Computed values

crystal & symmetry & system & functional & remark & energy of formation [eV/atom] \\
\hline
tetragonal PtPd$_3$Si$_4$ & P4mm, No. 99 & - & GGA-PBE & - & -0.52 \\
hexagonal TlAlCO & P6$_3$mc, No. 186 & - & GGA-PBEsol & - & -0.19 \\
RbTaO3 & Amm2 & - & r²SCAN & - & -2.83 \\
HfSSe & - & sheet & rSCAN & doubtful: it includes the strain energy of another functional's geometry & -1.68 \\
monoclinic GaAl$_2$BN$_4$ & Pm, No. 6 & - & PET-OMat-S (machine-learned potential) & - & -0.95 \\
hexagonal NaAg$_3$Al & P6/mmm, No. 191 & - & PW91 & - & -0.07 \\
tetragonal ordered Ba$_{0.5}$Ca$_{0.5}$ZrO$_3$ & P4/mmm, No. 123 & - & GGA-PBEsol & doubtful: it includes the strain energy of another functional's geometry & -3.27 \\
hexagonal LaTe$_2$ & P6$_3$/mmc, No. 194 & - & LDA & doubtful: it includes the strain energy of another functional's geometry & -1.04 \\
cubic BiPb$_2$TaO$_6$ & Fm-3m, No. 225 & - & r²SCAN & doubtful: it includes the strain energy of another functional's geometry & -1.82 \\
orthorhombic Cu$_2$MnSn & Ama2, No. 40 & - & GGA-PBEsol & not the ground state & 0.09 \\
trigonal PbGeCO & P3m1, No. 156 & - & r²SCAN & - & 0.41 \\
TaWCN & Pmm2 & - & MACE-MPA-0 (machine-learned potential) & - & -0.42 \\
CdHg3Zn2O6 & P3m1 & - & r²SCAN & - & -0.81 \\
monoclinic NaFeSn$_2$O$_6$ & C2/c, No. 15 & FM ordering & r²SCAN & - & -1.72 \\
hexagonal PdNiSi & P-62m, No. 189 & - & LAK & doubtful: it includes the strain energy of another functional's geometry & -0.47 \\
tetragonal TaNbWC$_3$ & I4mm, No. 107 & - & rev-vdW-DF2 & doubtful: it includes the strain energy of another functional's geometry & -0.39 \\
orthorhombic NaLaZr$_2$O$_6$ & Imm2, No. 44 & - & revTPSS & doubtful: it includes the strain energy of another functional's geometry & -3.20 \\
cubic Zn$_2$Si & Fd-3m, No. 227 & - & GGA-PBEsol & - & 0.34 \\
trigonal La$_3$Ti$_2$AlO$_9$ & P-3m1, No. 164 & - & SCAN & doubtful: it includes the strain energy of another functional's geometry & -3.60 \\
monoclinic Ru$_3$NiGeSi$_3$ & Pm, No. 6 & - & r²SCAN & doubtful: it includes the strain energy of another functional's geometry & -0.48 \\
BiSb$_3$Se$_6$ & - & isolated sheet & LDA & - & -0.23 \\
trigonal GaTaC$_2$ & P3m1, No. 156 & - & revPBE & - & 0.33 \\
orthorhombic AlB$_5$P$_6$ & Amm2, No. 38 & - & TPSS & doubtful: it includes the strain energy of another functional's geometry & 0.10 \\
LuAlO3 & R32 & - & GGA-PBE & doubtful: it includes the strain energy of another functional's geometry & -3.04 \\
SbScSe2Te & R3m & - & LDA & - & -0.83 \\
Pb2TiSnO6 & P4/mmm & - & SCAN & doubtful: it includes the strain energy of another functional's geometry & -2.09 \\
W4Ta & R-3m & - & SCAN & - & -0.08 \\
orthorhombic Na$_4$Au$_2$CS & Amm2, No. 38 & - & GGA-PBEsol & - & -0.10 \\
ordered Mg$_{0.5}$Zn$_{0.5}$Cl$_2$ & - & isolated sheet & GGA-PBE & - & -1.50 \\
cubic LiPtGa$_2$ & Fm-3m, No. 225 & - & SevenNet-0 (machine-learned potential) & - & -0.62 \\
hexagonal Li$_6$CoPb$_2$ & P-62m, No. 189 & - & PET-OMat-S (machine-learned potential) & - & -0.01 \\
rhombohedral CuGe$_4$Se$_3$Te$_2$ & R3m, No. 160 & - & GGA-PBEsol & - & -0.13 \\